Simulation summary

* K2PbCl6 [P21/c], species: Cl2, start: crystal: r2SCAN decomposition energy per Cl$_2$ released 0.60 eV per molecule, first-step weight loss due to Cl$_2$ release 14.2 %